DFT results

At the r2SCAN level, Alᵢ in HZO (P2₁/c, monoclinic) (remark: may include the filling of a band) shows an Al–host binding energy for a single guest atom of -3.72 eV and an insertion voltage for a single Al atom of -1.24 V.
At the r2SCAN level, Alᵢ in tantalum gallium carbide (Ta₄GaC₃) (P6₃/mmc, hexagonal) (remark: with one Ga atom pushed out of its site, with the framework broken) shows an Al–host binding energy for a single guest atom of -2.18 eV.